Relaxed structures from a DFT study of Cl substituting for W at the (103)[010] symmetric tilt grain boundary in C11b WSi2

They can include metastable forms and reference structures, such as a clean host or a free molecule. Learned potentials proposed many of the starting structures, and made any amorphous part.

A periodic cell (ClSi54W26), relaxed in r2SCAN:
81
Lattice="9.6348 0 0 0 9.6348 0 4.8174 4.8174 11.7056" pbc="T T T"
Cl 9.61 9.649 0.896
Si 4.794 1.634 1.299
Si 1.689 1.727 1.265
Si 7.899 1.727 1.264
Si 1.596 4.832 1.299
Si 4.794 4.832 1.293
Si 7.992 4.832 1.299
Si 1.688 7.938 1.265
Si 7.899 7.937 1.266
Si 4.794 8.03 1.299
Si 3.207 3.244 2.626
Si 6.382 3.244 2.626
Si 9.612 3.212 2.597
Si 3.207 6.419 2.626
Si 6.382 6.418 2.626
Si 9.612 6.452 2.597
Si 3.175 9.649 2.597
Si 6.415 9.649 2.596
Si 9.612 9.648 2.966
W 4.794 1.625 3.912
W 7.995 1.631 3.911
W 11.228 1.631 3.911
W 4.794 4.831 3.925
W 8.001 4.832 3.912
W 11.222 4.831 3.912
W 4.795 8.038 3.912
W 7.995 8.032 3.911
W 11.229 8.032 3.912
Si 3.195 3.233 5.21
Si 6.393 3.233 5.211
Si 9.611 3.235 5.196
Si 3.196 6.43 5.211
Si 6.393 6.431 5.211
Si 9.612 6.429 5.196
Si 3.197 9.649 5.196
Si 6.391 9.649 5.196
Si 9.611 9.649 5.315
Si 4.795 4.831 6.548
Si 8.007 4.831 6.525
Si 11.217 4.831 6.525
Si 4.795 8.044 6.525
Si 7.995 8.032 6.53
Si 11.229 8.032 6.531
Si 4.795 11.253 6.525
Si 7.996 11.265 6.531
Si 11.229 11.266 6.53
W 6.398 3.228 7.822
W 9.612 3.223 7.799
W 12.826 3.228 7.821
W 6.399 6.435 7.821
W 9.612 6.44 7.799
W 12.826 6.435 7.822
W 6.403 9.649 7.799
W 9.612 9.649 7.815
W 12.821 9.649 7.799
Si 4.794 4.832 9.149
Si 8.014 4.832 9.102
Si 11.21 4.832 9.102
Si 7.991 8.028 9.103
Si 11.232 8.029 9.102
Si 4.794 8.051 9.102
Si 4.794 11.247 9.102
Si 7.991 11.27 9.103
Si 11.233 11.27 9.103
Si 9.611 6.458 10.402
Si 6.421 9.649 10.402
Si 9.612 9.649 10.403
Si 12.803 9.65 10.402
Si 9.612 12.84 10.402
Si 6.372 6.41 10.462
Si 12.85 6.41 10.462
Si 6.373 12.888 10.463
Si 12.851 12.889 10.462
W 8.053 4.832 11.701
W 11.169 4.832 11.7
W 8.031 8.07 11.701
W 11.191 8.07 11.7
W 14.429 8.092 11.701
W 8.032 11.229 11.7
W 11.191 11.229 11.701
W 14.429 11.208 11.701

A periodic cell (ClSi54W26), relaxed in r2SCAN:
81
Lattice="9.6348 0 0 0 9.6348 0 4.8174 4.8174 11.7056" pbc="T T T"
W 3.237 0.011 0.009
W 6.379 0.012 0.009
W 3.206 3.215 0.009
W 6.41 3.215 0.009
W 9.626 3.208 0.01
W 3.212 6.411 0.01
W 6.404 6.412 0.011
Cl 9.625 8.758 0.435
Si 1.552 1.585 1.289
Si 4.808 1.643 1.309
Si 8.064 1.586 1.289
Si 1.603 4.799 1.295
Si 4.808 4.787 1.29
Si 8.013 4.799 1.295
Si 4.808 8.026 1.314
Si 1.852 7.978 1.386
Si 7.764 7.979 1.387
Si 3.186 3.199 2.619
Si 6.431 3.199 2.619
Si 9.626 3.225 2.628
Si 9.626 6.415 2.612
Si 3.216 9.691 2.639
Si 6.401 9.691 2.639
Si 3.238 6.371 2.655
Si 6.379 6.371 2.655
Si 9.625 9.762 2.734
W 4.808 1.623 3.927
W 11.252 1.636 3.95
W 4.808 4.813 3.924
W 8.022 4.828 3.913
W 11.23 4.829 3.913
W 4.808 8.029 3.921
W 8.021 8.037 3.888
W 11.231 8.037 3.888
W 7.999 1.636 3.95
Si 3.199 3.22 5.215
Si 6.416 3.22 5.215
Si 9.625 3.232 5.214
Si 3.203 6.431 5.211
Si 6.413 6.431 5.211
Si 9.626 6.431 5.196
Si 3.204 9.638 5.21
Si 6.412 9.639 5.209
Si 9.626 9.645 5.217
Si 4.808 4.819 6.541
Si 8.024 4.824 6.52
Si 11.227 4.824 6.52
Si 4.808 8.031 6.526
Si 8.015 8.029 6.524
Si 11.236 8.029 6.525
Si 4.808 11.238 6.526
Si 8.017 11.241 6.523
Si 11.235 11.241 6.523
W 6.426 3.212 7.805
W 12.825 3.212 7.806
W 6.412 6.418 7.814
W 9.625 6.431 7.801
W 12.839 6.418 7.814
W 6.417 9.625 7.806
W 9.626 9.627 7.81
W 12.834 9.625 7.806
W 9.626 12.844 7.805
Si 4.808 4.812 9.124
Si 8.036 4.841 9.09
Si 11.215 4.841 9.089
Si 4.808 8.021 9.106
Si 7.997 8.006 9.11
Si 11.254 8.006 9.111
Si 4.808 11.246 9.087
Si 8.031 11.218 9.083
Si 11.22 11.218 9.083
Si 6.538 12.818 10.336
Si 12.713 12.818 10.336
Si 9.625 6.446 10.418
Si 6.412 9.626 10.414
Si 9.626 9.6 10.422
Si 12.839 9.626 10.414
Si 9.626 12.832 10.405
Si 6.363 6.364 10.474
Si 12.888 6.364 10.475
W 4.808 11.187 11.657
